Crystal	Symmetry	Case	Functional	Remark	Formation energy from the elements [eV/atom]	measured
Zr₄Co₂Cd₅	#10	-	GGA-PBE	-	-0.22	-
Al5Co2MnPtNi	Pm	-	GGA-PBE	doubtful: it includes the strain energy of another functional's geometry	-0.57	-
ScAlP₂	#166	-	GGA-PBE	-	-0.85	-
Ca₄PNbS₈	#12	-	SevenNet-l3i5 (machine-learned potential)	-	-1.24	-
Mg₄ZnO₅	#166	-	LAK	doubtful: it includes the strain energy of another functional's geometry	-2.75	-
PtNiCu4Ga4	P4mm	-	SevenNet-0 (machine-learned potential)	-	-0.17	-
Tl₂Cd₂Cl₃I₃	#115	-	PET-OMat-S (machine-learned potential)	-	-0.92	-
ZrNb₅N₆	#12	-	GGA-PBEsol	-	-1.34	-
tetrataenite (FeNi)	-	-	MS2	doubtful: it includes the strain energy of another functional's geometry	-0.06	-
IrNi₃Si₂	#164	-	GGA-PBEsol	doubtful: it includes the strain energy of another functional's geometry	-0.55	-
CdZnSe₂	#166	-	GGA-PBEsol	-	-0.43	-
B3N2P	P3m1	-	LDA	doubtful: it includes the strain energy of another functional's geometry	-0.75	-
SrAl₂TiO₆	#121	-	r²SCAN	-	-3.13	-
WMo₃Te₈	#44	-	rev-vdW-DF2	-	-0.21	-
InB₇P₈	#44	-	MACE-MPA-0 (machine-learned potential)	doubtful: it includes the strain energy of another functional's geometry	0.36	-
CaSrRu2O6	Amm2	-	LDA	-	-2.29	-
Cd₂HgZnSe₄	#156	-	GGA-PBE	-	-0.51	-
Mg₂SnGeO₆	#146	-	r²SCAN	doubtful: it includes the strain energy of another functional's geometry	-2.30	-
TaAlF₅	#71	-	PET-MAD-S 1.6 (machine-learned potential)	doubtful: it includes the strain energy of another functional's geometry	-2.75	-
Sr₂OI₂	#65	-	GGA-PBEsol	-	-2.11	-
Ba₂TiPbO₆	#99	-	GGA-PBEsol	-	-2.49	-
HfZr₃O₈	#21	-	r²SCAN	-	-3.72	-
Ag₂In₂Si	#8	-	PET-OMAD-S (machine-learned potential)	-	0.16	-
CoMnP	#189	initially P-62m	GGA-PBE	doubtful: it includes the strain energy of another functional's geometry	-0.58	-
In₃As₂Sb	#44	-	GGA-PBEsol	-	-0.14	-
CdAuAlO4	R3m	-	WC	doubtful: it includes the strain energy of another functional's geometry	-1.26	-
Tl2Pb2FeO6	I4/mmm	-	r²SCAN	doubtful: it includes the strain energy of another functional's geometry	-0.96	-
InAlO₃	#12	-	r²SCAN	doubtful: it includes the strain energy of another functional's geometry	-2.48	-
Pb₅C₄Ge	#160	-	LDA	-	1.28	-
ZnTe	R3m	-	PBE+D3(BJ)	-	-0.38	ZnTe (F-43m): formation enthalpy = -30 kcal/mol (298 K)
In5PAs4	I-4m2	-	revTPSS	doubtful: it includes the strain energy of another functional's geometry	-0.16	-
Mg₂Sb	#225	-	PET-OMAD-S (machine-learned potential)	-	-0.20	-